Computed values

Crystal; Space group; Case; Method; Remark; Result
AlN; -; antimony-on-aluminum substitution, isotropic average, with 1e20 neutral defects per cm³; r²SCAN + T-matrix and Boltzmann transport; this method missed its lab check; "κ_lat at 300 K with the defects modeled as pure mass disorder 140 W m-1 K-1; lattice thermal conductivity at 300 K with defect scattering from force-constant changes only 138 W m-1 K-1"
alpha-Ga2O3; R-3c; F on O's site, charge +1, no free-carrier scattering, 1e20 defects/cm³, averaged over directions; PBEsol (partly with r²SCAN force constants) + T-matrix and Boltzmann transport; "the same calculation in r2SCAN missed its lab check on dopants that give free carriers; the defect's scattering is probably a little low"; "300 K lattice thermal conductivity with phonon MFPs boundary-limited to 20 nm 5.56 W m-1 K-1; 300 K lattice thermal conductivity with phonon MFPs boundary-limited to 100 nm 8.55 W m-1 K-1; 300 K lattice thermal conductivity with phonon MFPs boundary-limited to 1000 nm 12.5 W m-1 K-1"
4H-SiC; P63mc; zirconium-on-silicon substitution, 4H structure, k site of the Si sublattice, charge state 0, n_def = 1e20 cm⁻³; HSE06 (partly with r²SCAN force constants) + T-matrix and Boltzmann transport; "the same calculation in r2SCAN missed its lab check; from a small supercell, whose images affect the defect strongly"; "lattice thermal conductivity perpendicular to the c axis at 300 K 182 W m-1 K-1; lattice thermal conductivity along the c axis at 300 K 155 W m-1 K-1"
zinc-blende BP; -; interstitial aluminum atom, defect charge +3, concentration 1e20 cm⁻³, carrier-phonon scattering not included; HSE06 (partly with r²SCAN force constants) + T-matrix and Boltzmann transport; "the same calculation in r2SCAN missed its lab check on dopants that give free carriers; from a small supercell, whose images affect the defect strongly"; κ_lat at 300 K with defect-induced IFC changes alone (defect mass set to zero) 336 W m-1 K-1
MgO; -; cerium-on-magnesium substitution, defect charge +2, concentration 1e20 cm⁻³, carrier-phonon scattering not included; r²SCAN + T-matrix and Boltzmann transport; "this method missed its lab check on dopants that give free carriers; the defect's scattering is probably a little low"; "300 K lattice thermal conductivity with phonon MFPs boundary-limited to 20 nm 14.8 W m-1 K-1; 300 K lattice thermal conductivity with phonon MFPs boundary-limited to 100 nm 21.4 W m-1 K-1; 300 K lattice thermal conductivity with phonon MFPs boundary-limited to 1000 nm 27.6 W m-1 K-1"
α-Al2O3; -; gallium-on-aluminum substitution, charge state 0, 1×10²⁰ defects per cm³; PBEsol (partly with r²SCAN force constants) + T-matrix and Boltzmann transport; the same calculation in r2SCAN missed its lab check; "lattice thermal conductivity perpendicular to the c axis at 300 K 31.2 W m-1 K-1; lattice thermal conductivity along the c axis at 300 K 31.2 W m-1 K-1"
InP; -; interstitial hydrogen atom, charge state -1, free-carrier scattering neglected; r²SCAN + T-matrix and Boltzmann transport; "this method missed its lab check on dopants that give free carriers; the defect's scattering is probably a little low; rough, as an atom is too loosely held to be harmonic"; "lattice thermal conductivity at 300 K for a defect concentration of 1 × 10¹⁷ cm⁻³ 63.9 W m-1 K-1; phonon thermal conductivity at 300 K and a defect density of 1 × 10¹⁸ cm⁻³ 61.0 W m-1 K-1; phonon contribution to the thermal conductivity at 300 K with 1 × 10¹⁹ defects per cm³ 46.5 W m-1 K-1; phonon thermal conductivity at 300 K and a defect density of 1 × 10²⁰ cm⁻³ 19.3 W m-1 K-1; κ_ph (T = 300 K, n_def = 1 × 10²¹ cm⁻³) 4.96 W m-1 K-1"
GaN; -; oxygen-on-nitrogen substitution, defects of charge +1 at 1×10²⁰ cm⁻³, no scattering by free electrons or holes, mean over crystal directions; HSE06 (partly with r²SCAN force constants) + T-matrix and Boltzmann transport; "the same calculation in r2SCAN missed its lab check on dopants that give free carriers; the defect's scattering is probably a little low"; lattice thermal conductivity at 300 K with defect scattering from force-constant changes only 194 W m-1 K-1